DFT results

formula; system; functional; remark; result
β-Ga2O3 (C2/m) with Tl on 4.17% of the Ga sites (1.6×10²¹ cm⁻³); periodic array of neutral dopants, site beside 6 O, at the undoped r2SCAN lattice, site symmetry m, no spin-orbit coupling; HSE06 on r²SCAN geometries; not checked against measurements; "free carriers per dopant in the host bands 0.00; calculated undoped host band gap 4.149 eV"
4H polytype of SiC (P6₃mc) with germanium substituted for 2.78% of its silicon atoms (1.3×10²¹ dopants per cm³); r2SCAN cell dimensions of the dopant-free crystal, periodic neutral dopants, h site 4-fold coordinated by C, local point group 3m, spin-orbit effects excluded; LAK on r²SCAN geometries; "not checked against measurements; another form is close in energy, and other methods may prefer it"; free carriers per dopant in the host bands 0.00
P63mc ZnO containing 1.2×10²¹ cm⁻³ of Be_Zn substitutional defects (2.78% of Zn sites); periodic dopants in the neutral charge state, lattice vectors of the r2SCAN-relaxed undoped host, spin-orbit effects omitted; TASK on r²SCAN geometries; not checked against measurements; free carriers per dopant in the host bands 0.00
cubic SiC (3C, F-43m) doped with 4.5×10²⁰ cm⁻³ Al (0.926% of the C sites); periodic dopants in the neutral charge state, lattice vectors of the r2SCAN-relaxed undoped host, spin-orbit effects omitted; TASK on r²SCAN geometries; "not checked against measurements; one dopant per cell can't show mixed charge states"; free carriers per dopant in the host bands 0.00
P63mc 4H-SiC with 0.781% substitution of C by Sn (3.8×10²⁰ cm⁻³); r2SCAN cell dimensions of the dopant-free crystal, periodic neutral dopants, h site 4-fold coordinated by Si, local point group 3m, spin-orbit effects excluded; r2SCAN meta-GGA; "not checked against measurements; another form is close in energy, and other methods may prefer it"; free carriers per dopant in the host bands 0.00
Sc-doped β-Ga2O3 (C2/m, 4.17% of Ga sites substituted, 1.6×10²¹ cm⁻³); neutral impurity under periodic boundary conditions, site surrounded by 6 O, site-symmetry group m (C_s), cell held at the undoped r2SCAN lattice, without spin-orbit coupling; r2SCAN meta-GGA; not checked against measurements; free carriers per dopant in the host bands 0.00
SnO2 (P42/mnm) with Zr on 4.17% of the Sn sites (1.1×10²¹ cm⁻³); periodic array of neutral dopants, at the undoped r2SCAN lattice, no spin-orbit coupling; HSE06 on r²SCAN geometries; not checked against measurements; "free carriers per dopant in the host bands 0.00; calculated undoped host band gap 2.828 eV; calculated bandgap from the top of the filled bands to the bottom of the empty bands in the doped cell, on the sampled k-mesh 3.012 eV"
P63mc ZnO containing 1.2×10²¹ cm⁻³ of Cd_Zn substitutional defects (2.78% of Zn sites); periodic dopants in the neutral charge state, lattice vectors of the r2SCAN-relaxed undoped host, spin-orbit effects omitted; TASK on r²SCAN geometries; not checked against measurements; free carriers per dopant in the host bands 0.00